First-principles data

Formula & Case & Functional & Remark & 1σ dispersion of the change in X-ray absorption centroid position at the oxygen K edge over 33 sites [eV] & O K-edge absorption centroid shift relative to the same atom without the defect, averaged over the 3 sites coordinated by 1 Ga and 3 Zn [eV] & O K-edge absorption centroid shift relative to the same atom without the defect, averaged over the 5 sites coordinated by 2 In and 1 Ga [eV] & Site-matched ΔE$_{c}$ of the O K edge relative to the pristine host, averaged over 3 sites bonded to 2 In, 1 Ga and 1 Zn [eV] & Site-matched ΔE$_{c}$ of the O K edge relative to the pristine host, averaged over 4 sites bonded to 1 In, 1 Ga and 1 Zn [eV] & Site-matched ΔE$_{c}$ of the O K edge relative to the pristine host, averaged over 4 sites bonded to 1 In, 1 Ga and 2 Zn [eV] \\
\hline
amorphous InGaZnO4 of low density (5.53 g/cm³) & O atom (of those within 4 Å) whose 1s level changes most at an O vacancy (charge +2) & r2SCAN with a full core hole & such values missed their lab check; a learned potential made the glass; some sites include a lasting rearrangement of the glass & 0.22 & -0.34 & 0.02 & -0.18 & -0.20 & -0.16 \\